## amorphous SiO$_2$ surface model (OH coverage = 4.1 nm⁻²), band of the bend of OH bonded to Si (mixed with the Si-O stretch of OH bonded to Si; the lower in wavenumber of 2 such; one mode per cell) at the reacting site after the step O-H* + SiMe3(NMe2) → O-SiMe2(NMe2)* + CH4, 1.5 nm² supercell
DFT-PBEsol results
remark: not checked against measurements; one small patch, and a learned potential made the glass; the product may have lower forms; rough, from few k-points
infrared intensity (per cell, summed over both in-plane directions): 10 km/mol